Simulation summary

Crystal & Symmetry & System & Method & Remark & Seebeck coefficient α for a doping density of 1e+18/cm³ at 300 K [uV/K] & Seebeck coefficient α for a doping density of 1e+19/cm³ at 300 K [uV/K] & Seebeck coefficient α for a doping density of 1e+20/cm³ at 300 K [uV/K] & Seebeck coefficient α for a doping density of 1e+21/cm³ at 300 K [uV/K] \\
\hline
triclinic WBa$_{3}$O$_{6}$ & No. 2 & n-type conduction & r2SCAN + spin-orbit coupling & - & -563 & -367 & -184 & -58 \\
cubic AlGa$_{7}$P$_{8}$ & No. 216 & n-type conduction & r2SCAN + spin-orbit coupling & - & -522 & -325 & -141 & -49 \\
monoclinic SnLaF$_{7}$ & No. 14 & valence-band holes & r2SCAN + spin-orbit coupling & The holes are so heavy that they may hop rather than move in bands, which the calculation assumes & 754 & 556 & 357 & 150 \\
rhombohedral HfLa$_{2}$SrO$_{6}$ & No. 146 & valence-band holes & HSE06 + spin-orbit coupling & - & 739 & 541 & 344 & 158 \\